Calculated properties

interstitial O near the interface of amorphous Al2O3 on amorphous SiO2 (5.5 Å into the amorphous SiO2 from interface 1, bonded to 2 Si at charge +1, bonded to 2 Si at charge -2) was studied in hybrid DFT (HSE06) (remark: one site in one model; a metastable level; includes a wider rearrangement of the stack; the defect moves or rebonds away from this site; not converged with the cell's size; its depth differs with its charge; this method missed its lab check), where its transition level above valence band of amorphous SiO2 (-1/-2) equals 1.41 eV and its transition level below conduction band of amorphous SiO2 (-1/-2) equals 6.06 eV.